Simulation summary

The (110) surface of TiNbRuAl2 (I4mm) (6.5 Å film) was studied in PBEsol, where its D(E) averaged from about 0.2 eV below to about 0.2 eV above EF equals 0.626 states/eV per atom. ordered Sn0.5Ge0.4Si0.1 (Cm) was studied in PBE, where its D(E) averaged from about 0.4 eV below to about 0.4 eV above EF equals 0.093 states/eV per atom. Na2AgAs (sodium silver arsenide) (Cmcm) was studied in PET-MAD-S 1.6 (machine-learned potential), where its arithmetic mean of the Voigt and Reuss shear moduli equals 17.13 GPa, its VRH Young's modulus equals 42.92 GPa, its VRH Poisson's ratio equals 0.253, its polycrystalline longitudinal sound velocity equals 3.518 km s⁻¹, its polycrystalline transverse sound velocity equals 2.024 km s⁻¹ and its elastic Debye temperature θD equals 236.3 K. Carbon at the nitrogen position (CN) (next to 2 Hf, 1 Ti and 3 Zr) in ordered Hf0.25Zr0.5Ti0.25N (P2/m) (sublattice concentration 1/16) was studied in PBEsol, where its D(E) averaged from about 0.4 eV below to about 0.4 eV above EF equals 0.343 states/eV per atom. A sheet of InSbTe3 was studied in PBEsol, where its lattice parameter a equals 4.253 Å, its lattice parameter b equals 7.329 Å, its average nearest-neighbor distance ⟨dNN⟩ equals 2.938 Å, its z_max − z_min of the atomic positions equals 7.056 Å and its mean separation ⟨d⟩ between indium and its 6 closest neighbors equals 2.992 Å. Within PBE, the Pt-Au-Cu compound Pt3Au2Cu (C2/m) is found to have a minimum distance between any two atoms of 2.717 Å. MgCdZn4O6 (magnesium cadmium zinc oxide) (P3m1) was studied in PBEsol, where its bulk modulus B equals 131 GPa. An ultrathin sheet of ordered Mo0.25W0.75S2 was studied in HSEsol, where its conduction band minimum below the vacuum level equals 3.98 eV.